Calculated properties

Q: What does r2SCAN meta-GGA give for Cr3Sn2Se8 (C2/m)?
A: The mean phonon frequency is 151 cm-1, the Debye temperature of the mean phonon frequency is 291 K, the widest phonon gap is 0 cm-1, the zero point energy is 28.2 meV/atom and the isochoric specific heat at 298 K is 0.300 J/(g K).